DFT results

Calculations on Sr4RhAu in Pmmn (2 + 2 superlattice) with GGA-PBEsol yield a V/N of 33 A^3/atom. With r2SCAN meta-GGA, we obtain for YGaGe in P2/m (superlattice with 1/1 periodicity) a mean separation ⟨d⟩ between germanium and its 3 closest neighbors of 2.510 Å and a mean separation ⟨d⟩ between gallium and its 3 closest neighbors of 2.490 Å. With OFR2, we obtain for InGaAl2Sb2As2 in P222 (superlattice with 2/2 periodicity) a mean density of states in a window of roughly ±0.4 eV centred on E_F of 0.377 states/eV per atom. Calculations on Ga2B2P3Sb in P3m1 with DFT-LDA yield a mean density of states in a window of roughly ±0.4 eV centred on E_F of 0.206 states/eV per atom.